| crystal | symmetry | method | vt (polycrystal) [km/s] | Debye temperature (elastic) [K] |
|---|---|---|---|---|
| ordered ZnAl1.5Ga0.5O4 | R-3m, rhombohedral | MACE-MPA-0 (machine-learned potential) | 4.322 | 665.5 |